Simulation summary

Crystal, Space group, System, Functional, Remark, Result
SrPtWO6, P312, "(11-20) surface plane, slab thickness = 5.2 Å", SCAN+rVV10, doubtful: it includes the strain energy of another functional's geometry, surface energy σ 1.1 J m-2
CaMg4Ag2, P42/mnm, "(001) surface plane, slab thickness = 6.8 Å", r²SCAN-L, doubtful: it includes the strain energy of another functional's geometry, surface energy σ 0.8 J m-2
Ca6Si2O, P21/c, -, DFT-HSE06, -, unit-cell parameter a 6.781 Å; b-axis lattice constant 6.912 Å; unit cell dimension c 11.77 Å
NiAgAl2, Fm-3m, -, DFT (LDA), -, V/N 13 Å³/atom
Li3LaAs2, -, "(10-10) film, about 11 Å thick, with Na for the outermost Li", HSEsol, -, electron affinity 2.7 eV
molybdenum mononitride (MoN), P63/mmc, "Ge-on-Mo substitution (Ge_Mo) (site 1 of 2), 1/16 substitution", DFT-PBEsol, -, DOS within ~0.4 eV of EF 0.403 states/eV per atom
PtTe, R-3m, "Zr-on-Pt substitution (Zr_Pt), 1/14 substitution", r²SCAN+rVV10, -, unit-cell parameter a 3.989 Å; unit cell dimension c 20.40 Å; mean dopant–neighbour distance over the 6 closest atoms 2.782 Å; volumetric strain based on volume per atom 2.166 %
MoCo3Si2Ge2, P1, -, rMS-RPBEl, -, calculated band-gap energy 0.0 eV
ordered Zr0.75Ti0.25Se, Fdd2, -, DFT-PBEsol, -, V/N 19 Å³/atom
3R-tungsten disulphide, -, "freestanding sheet, layer count 3", r²SCAN+D3(BJ), -, energy of cleavage 0.5 J m-2
NbMnAs, P-62m, -, r²SCAN+rVV10, not the ground state, DOS within ~0.4 eV of EF 0.753 states/eV per atom; spin polarization near EF -10.50 %; maximum local spin moment 3.404 μB
La2Au4CuGa3, P-4m2, "Pd-on-Au substitution (Pd_Au) (site 3 of 3), 12.5% Pd doping", DFT-r2SCAN, -, DOS within ~0.4 eV of EF 0.560 states/eV per atom
V3Pd2, I4/mmm, -, TM, -, DOS within ~0.4 eV of EF 0.900 states/eV per atom
A15 Mo3Al, -, -, optB88-vdW, -, DOS within ~0.4 eV of EF 0.445 states/eV per atom
MnCo2Al, Fm-3m, "Sb substituting for Mn, 1 in 8", DFT-r2SCAN, -, substitution energy E_sub 1.0 eV
La2AgF8, C2/m, "(010) surface, 5.6 Å film", DFT-r2SCAN, -, surface energy σ 0.5 J m-2